Simulation summary

When an In atom (bonded to 5 O; 3.37 Å from the defect) at interstitial H (charge -1; as a hydroxyl; nearest metals Zn at 2.4 Å, In at 2.6 Å, In at 3.0 Å, Ga at 3.2 Å and Ga at 3.2 Å) in InGaZnO4 (amorphous, low density, 5.24 g/cm³) is calculated with LAK on r²SCAN geometries (remark: such values missed their lab check, which had only other elements; a learned potential made the glass; metals trap two of the electrons, and in HSE06 such forms are almost never as stable as charge +1; includes a lasting rearrangement of the glass), the indium-115 quadrupolar coupling C_Q is 236 MHz.